Calculated properties

Pt5Al3 (space group Cmmm)
functional: r2SCAN
average volume per atom: 14.6 A^3/atom

YbCo4P12 (space group Im-3)
functional: r2SCAN
normalized first moment of the occupied P 3p projected density of states about EF: -5.43 eV

Fe₂Co₂Al intermetallic (space group No. 166)
functional: r2SCAN
magnetic moment at the Fe site: 2.84 μB
magnetic moment at the Co site: 1.71 μB
magnetic moment at the Al site: -0.10 μB

BaMnS₂ (barium manganese sulfide) (space group No. 129)
functional: r2SCAN+rVV10
ΔHf: -1.79 eV per atom